Simulation summary

With r²SCAN, we obtain for a substitutional La_Ti defect in an o-Hf0.5Zr0.5O2 stack with TiN(111) contacts on both sides and 5.6×10¹⁴ cm⁻² of additional O (electrode termination layer at interface 1, bonded to 3 N and 3 O atoms, sheet density 6.3×10¹³/cm²) (remark: one site in one model) a La–O bond length, the shortest bond of the La atom of 2.37 Å and a net Bader charge of the La atom of 1.43 e.